At the PBE level, S4 Sn1 Ti1 (P2/m, #10) shows a calculated electronic band gap of 0.00 eV.
At the LDA level, Sb2Se3 (Pnma) shows a calculated electronic band gap of 0.73 eV. Experimentally, it has a band gap of 1.18 eV (298 K).
At the RPBE level, zinc-blende aluminum phosphide shows a calculated electronic band gap of 1.75 eV. In experiments on it, the band gap is 2.41 eV (zincblende, 298 K, indirect).
At the HSE06 level, the (001) facet of Fe1 Rb1 S2 (C2/c, #15) (4.8 Å film) shows a calculated electronic band gap of 0.69 eV.